Computed values

Within r2SCAN+rVV10 with HSE06 band edges, a native tellurium interstitial in ScSbTe3 (#62) (remark: further charges may be stable) is found to have a (0/2−) CTL above the VBM of 0.80 eV and a (0/2−) CTL below the CBM of 0.35 eV.

Within r2SCAN with HSE06 band edges, a native oxygen interstitial in ThOSe (#129) (remark: further charges may be stable) is found to have a (0/2−) CTL above the VBM of 1.58 eV and a (0/2−) CTL below the CBM of 0.03 eV.

Cd vacancy in AgCd2InS4 (I-42m) was studied in DFT-HSE06 (remark: further charges may be stable), where its (2+/0) CTL above the VBM equals 0.40 eV, its (2+/0) CTL below the CBM equals 1.36 eV, its (0/2−) CTL above the VBM equals 0.75 eV and its (0/2−) CTL below the CBM equals 1.01 eV.

Within DFT-HSE06, fluorine substituting for selenium in AlMgYSe4 (#74) (site 8h at 0 0.01 0.75) is found to have a (+/0) CTL above the VBM of 1.37 eV and a (+/0) CTL below the CBM of 0.02 eV.